DFT results

LDA run on Ge2SbScSe5, sheet, two layers, parallel, Se over Se (remark: doubtful) finished: work function = 4.0 eV
EAM (force field) run on monoclinic Cu2PtNiCo4 (space group P2/m), superlattice with 1/1 periodicity finished: bulk modulus = 170 GPa
rSCAN run on tetragonal B2TaNbO8 (space group I-4m2), superlattice with 1/1 periodicity (remark: doubtful: it includes the strain energy of another functional's geometry) finished: energy of formation = -2.9 eV per atom
r2SCAN+rVV10 run on WS2, two-dimensional (2D) nanosheet, double layer, interlayer rotation 180°, S at the W top site finished: computed band gap = 1.5 eV
PBE run on trigonal ordered Al0.5Ga0.5N (space group P3m1), superlattice with 1/1 periodicity finished: mean electron mass = 0.23 electron masses
PET-OMat-S+D3(BJ) (machine-learned potential) run on trigonal Zn2PBr (space group P3m1) finished: bulk modulus = 34 GPa
PBE run on trigonal FeCrCN (space group P3m1), superlattice with 2/2 periodicity finished: volume = 10 Å³ per atom
rSCAN run on Ga2AlInN2As2 (space group P3m1), 2 + 2 superlattice (remark: doubtful: differences from other cells or methods may come from unequal k-meshes, smearings or other settings) finished: density of states within about 0.4 eV of the Fermi level = 0.201 states/eV per atom
PET-OMAD-S (machine-learned potential) run on orthorhombic CdLaLiSb2 (space group Pmmm) finished: volume = 25 Å³ per atom
PBEsol run on EuIn2SiGe (space group P4mm), 1 + 1 superlattice finished: energy of formation = -0.1 eV per atom
PET-OMAD-S (machine-learned potential) run on MoWO6 (space group R-3m), 2 + 2 superlattice finished: bulk modulus = 224 GPa
r²SCAN run on tetragonal AgNaSe (space group P4/mmm), superlattice with 2/2 periodicity finished: volume = 23 Å³ per atom
PET-OMAD-S (machine-learned potential) run on triclinic SnZrS3Te (space group P1), superlattice with 1/1 periodicity finished: energy of formation = -0.6 eV per atom
HSEsol run on CoBr2, sheet, two layers, parallel, Br over a deeper Br finished: largest spin moment on one atom = 2.634 μB
SCAN run on NbMoNi6 (space group P21/m), 2 + 2 superlattice finished: density of states within about 0.4 eV of the Fermi level = 0.679 states/eV per atom
PBE run on hexagonal MoTiSi2 (space group P-6m2) finished: density of states within about 0.4 eV of the Fermi level = 0.584 states/eV per atom